DFT results

TaTiPd2Si4 (Pm), at 10 GPa by DFT-PBE => average volume per atom 14.3 Å3/atom
TiVCN (No. 123), uniaxially strained by +1% along [001] by DFT (LDA) (remark: doubtful) => E(ε) − E(0) 1.734 meV/atom
TiSi₂O₆ (No. 21), [001]–[100] shear strain: +3% by PET-OMat-S (machine-learned potential) => E(ε) − E(0) 0.906 meV/atom, shear component of the stress tensor 0.636 GPa
Cs₂Ge₂Cl₃Br₃ (No. 8) by DFT-PBEsol => calculated bandgap 0.26 eV
Cd₃SeTe₂ (No. 119), pressurized to 3 GPa by DFT-PBEsol => average volume per atom 30.3 Å3/atom
wurtzite CdSe, uniaxially strained by +2% along [0001] by PET-OMat-S (machine-learned potential) => E(ε) − E(0) 2.134 meV/atom, uniaxial stress (tension positive) 1.139 GPa
Ga3PAs2 (P3m1) by PET-OMAD-S (machine-learned potential) => average volume per atom 21.8 Å3/atom
WHfO₅ (No. 107) by DFT-PBE => lattice parameter a 5.322 angstrom, unit cell dimension c 9.676 angstrom, ρ 5.359 g/cc, nearest-neighbor distance averaged over all atoms 1.879 angstrom